Compound; System; Theory; Remark; Result
α-cristobalite SiO2(101) slab bearing 4.9 single silanols (≡Si-OH) per square nanometer of surface; band of the O-H stretch of weakly hydrogen-bonded OH bonded to Si (2 modes per cell) at the reacting site before the step O-HfCl3* + MeNH2 → O-HfCl2(NHMe)* + HCl (earlier: HfCl4 binds at O-H and loses Cl as HCl), 1.6 nm² surface cell; r²SCAN+rVV10; not checked against measurements; infrared intensity (per cell, field normal to the surface) 82 km/mol
Si(001)-(2×1):H surface (termination intact outside the sites involved); band of the antisymmetric Si-H stretch of SiH3 bonded to Ge (2 modes per cell) at the reacting site after the step SiH3CH3(g) → SiH3* + CH3* (at the two atoms of one dimer (bare Si and bare Ge)), 2.4 nm² surface cell; GGA-PBEsol; "not checked against measurements; the product may have lower forms; rough, from few k-points"; infrared intensity (per cell, summed over both in-plane directions) 180 km/mol